Computed values

DD-RSH-CAM run on trigonal Te, Vac_Te center finished: (0/−1) CTL above the VBM = 0.04 eV, (0/−1) CTL below the CBM = 0.41 eV, (−1/−2) CTL above the VBM = 0.23 eV, (−1/−2) CTL below the CBM = 0.22 eV
DFT (r2SCAN) run on Gd₃Sn₇ [Cmmm], (110)-oriented surface, terminated by Sn over Gd, Sn, Sn, Gd, Sn and Sn finished: E_vac − EF = 3.88 eV